Computed values

| crystal | space group | case | theory | density of states within about 0.4 eV of the Fermi level [states/eV per atom] | spin polarisation near the Fermi level [%] | net spin moment of the cell [μB] | largest spin moment on one atom [μB] |
|---|---|---|---|---|---|---|---|
| FePtPd2Ni4 | P4mm | neutral Pd vacancy, 32-atom cell | r2SCAN | 0.927 | -64.31 | 28.55 | 3.285 |